When an isolated pair of neutral Si and Sn atoms (lowest electronic state found, relative to the separate atoms) is calculated with scalar-relativistic MP2 (remark: not checked against measurements; the basis may hold a barely bound electron too tightly), the interatomic potential at 0.45 Å is 1772.4 eV.

We ran scalar-relativistic CCSD(T) on an isolated neutral Ga–Zr atom pair (lowest electronic state found, relative to the separated-atom limit) (remark: not checked against measurements) and found that its interatomic potential at 0.4 Å is 3728.2 eV, its interatomic potential at 0.45 Å is 2656.6 eV, its interatomic potential at 0.5 Å is 1956.1 eV, its interatomic potential at 0.6 Å is 1070.4 eV, its interatomic potential at 0.7 Å is 590.5 eV and its interatomic potential at 0.8 Å is 348.4 eV.

When an isolated neutral Se–Au atom pair (lowest electronic state found, relative to the separated-atom limit) is calculated with scalar-relativistic CCSD(T) (remark: not checked against measurements), the interatomic potential at 1.1 Å is 136.8 eV, the interatomic potential at 1.2 Å is 85.04 eV, the interatomic potential at 1.3 Å is 52.84 eV, the interatomic potential at 1.4 Å is 32.49 eV, the interatomic potential at 1.5 Å is 19.46 eV and the interatomic potential at 1.6 Å is 11.07 eV.

When an isolated pair of neutral Ti and Re atoms (lowest electronic state found, relative to the separate atoms) is calculated with scalar-relativistic MP2 (remark: not checked against measurements; lacks spin-orbit coupling, which matters here; far from CCSD(T), as second order isn't enough), the interatomic potential at 1.3 Å is 18.55 eV, the interatomic potential at 1.4 Å is 6.591 eV and the interatomic potential at 1.5 Å is -0.405 eV.

We ran scalar-relativistic CCSD(T) on an isolated neutral N–Cl atom pair (lowest electronic state found, relative to the separated-atom limit) (remark: not checked against measurements) and found that its interatomic potential at 1.4 Å is -1.762 eV.

When an isolated neutral Zr–Au atom pair (lowest electronic state found, relative to the separated-atom limit) is calculated with scalar-relativistic Hartree-Fock (remark: not checked against measurements), the interatomic potential at 0.8 Å is 687.3 eV, the interatomic potential at 0.9 Å is 415.0 eV, the interatomic potential at 1 Å is 255.8 eV, the interatomic potential at 1.1 Å is 160.4 eV, the interatomic potential at 1.2 Å is 102.4 eV and the interatomic potential at 1.3 Å is 66.24 eV.

We ran scalar-relativistic Hartree-Fock on an isolated neutral He–Na atom pair (lowest electronic state found, relative to the separated-atom limit) (remark: not checked against measurements) and found that its interatomic potential at 0.25 Å is 360.0 eV, its interatomic potential at 0.3 Å is 243.2 eV, its interatomic potential at 0.35 Å is 173.5 eV, its interatomic potential at 0.4 Å is 130.1 eV, its interatomic potential at 0.45 Å is 102.1 eV and its interatomic potential at 0.5 Å is 83.08 eV.

When an isolated pair of neutral S and Ni atoms (lowest electronic state found, relative to the separate atoms) is calculated with scalar-relativistic Hartree-Fock (remark: not checked against measurements), the interatomic potential at 1.8 Å is 0.942 eV.

When an isolated neutral Ar–Hg atom pair (lowest electronic state found, relative to the separated-atom limit) is calculated with scalar-relativistic CCSD(T) (remark: not checked against measurements), the interatomic potential at 0.45 Å is 2773.4 eV, the interatomic potential at 0.5 Å is 2018.9 eV, the interatomic potential at 0.6 Å is 1145.1 eV, the interatomic potential at 0.7 Å is 679.4 eV, the interatomic potential at 0.8 Å is 409.5 eV and the interatomic potential at 0.9 Å is 254.3 eV.

We ran scalar-relativistic LDA on an isolated neutral Ar–Kr atom pair (lowest electronic state found, relative to the separated-atom limit) (remark: the same calculation in r2SCAN missed its lab check on noble gases' repulsion below 80 eV) and found that its interatomic potential at 0.2 Å is 11797.2 eV, its interatomic potential at 0.25 Å is 7213.1 eV, its interatomic potential at 0.3 Å is 4698.9 eV, its interatomic potential at 0.35 Å is 3242.6 eV, its interatomic potential at 0.4 Å is 2340.9 eV and its interatomic potential at 0.45 Å is 1705.0 eV.

When an isolated pair of neutral Cu and Hf atoms (lowest electronic state found, relative to the separate atoms) is calculated with scalar-relativistic MP2 (remark: not checked against measurements; lacks spin-orbit coupling, which matters here), the interatomic potential at 1.3 Å is 30.86 eV, the interatomic potential at 1.4 Å is 18.50 eV, the interatomic potential at 1.5 Å is 11.03 eV, the interatomic potential at 1.6 Å is 6.475 eV, the interatomic potential at 1.8 Å is 1.882 eV and the interatomic potential at 2.2 Å is -1.033 eV.

We ran scalar-relativistic PBE0 on an isolated pair of neutral Na and Al atoms (lowest electronic state found, relative to the separate atoms) (remark: not checked against measurements) and found that its interatomic potential at 2.4 Å is -0.135 eV and its interatomic potential at 2.6 Å is -0.450 eV.

We ran scalar-relativistic r2SCAN on an isolated neutral Sb–La atom pair (lowest electronic state found, relative to the separated-atom limit) (remark: not checked against measurements) and found that its interatomic potential at 0.35 Å is 10249.8 eV, its interatomic potential at 0.4 Å is 7135.0 eV, its interatomic potential at 0.45 Å is 5102.3 eV, its interatomic potential at 0.5 Å is 3734.1 eV, its interatomic potential at 0.6 Å is 2047.2 eV and its interatomic potential at 0.7 Å is 1224.7 eV.

When an isolated neutral Si–La atom pair (lowest electronic state found, relative to the separated-atom limit) is calculated with scalar-relativistic ωB97M-V (remark: not checked against measurements), the interatomic potential at 0.25 Å is 8258.7 eV, the interatomic potential at 0.3 Å is 5487.1 eV, the interatomic potential at 0.35 Å is 3725.8 eV, the interatomic potential at 0.4 Å is 2598.4 eV, the interatomic potential at 0.45 Å is 1877.4 eV and the interatomic potential at 0.5 Å is 1400.7 eV.

We ran scalar-relativistic r2SCAN on an isolated neutral Zr–Mo atom pair (lowest electronic state found, relative to the separated-atom limit) (remark: not checked against measurements; r2SCAN's free Zr atom has a configuration that isn't the lowest in CCSD(T)) and found that its interatomic potential at 1.6 Å is 4.794 eV, its interatomic potential at 1.8 Å is -0.962 eV and its interatomic potential at 2 Å is -2.369 eV.

We ran scalar-relativistic LDA on an isolated pair of neutral N and Br atoms (lowest electronic state found, relative to the separate atoms) (remark: not checked against measurements) and found that its interatomic potential at 1.5 Å is -2.422 eV and its interatomic potential at 1.6 Å is -3.313 eV.